{"formula": "bare Ru(0001) surface", "case": "pentanenitrile adsorbed, 1.01 nm² cell", "xc": "RPBE//r2SCAN+rVV10", "remark": "not checked against measurements", "E_ads of the molecule (negative = bound) [eV]": -0.58}
{"formula": "the reaction cyclo[CH(O)CHCHCHCH]* → CHCHCHCHCHO* on Mo(110)", "xc": "rev-vdW-DF2", "remark": "not checked against measurements", "reaction energy E_rxn, non-interacting separate adsorbates [eV]": -0.45}